| Crystal | Case | Method | Remark | Ta 4f7/2 BE (vs. EF, one-point calibration to experiment) [eV] |
|---|---|---|---|---|
| TaN(100) (cubic, clean, distorted) | surface Ta atom (bonded to 5 N, and to Cl of the adsorbate; 0.6 Å below the adsorbate-free surface's top heavy atom; one of 2 alike) beside reacted SiH2Cl2 (split into ClH2Si (on Ta) and Cl (on Ta)), θ = 0.65 nm⁻² | PBEsol ΔSCF on r2SCAN+rVV10 geometries | its lab check passed, but had no case like this; the thin slab distorts; the surface is metastable, as it has a lower form; the slab is probably too thin, so it may be 0.4 eV off; its calibration, in a metal, may not carry over; other products may be lower | 23.78 |